* reaction Mo(cyclo[CCHCHCHCH])* → Mo* + cyclo[CCHCHCHCH]* on Mo/Si-terminated tetragonal MoSi2(110): rev-vdW-DF2 (remark: DFT didn't follow the whole path) Mo-C bond length in the transition state (breaking bond) 2.91 Å, modulus of the imaginary harmonic frequency of the transition structure on a rigid slab 52 cm⁻¹, net charge on the adsorbate at the saddle point (Bader partitioning) -1.02 e, change in forward activation energy on including zero-point energy -0.01 eV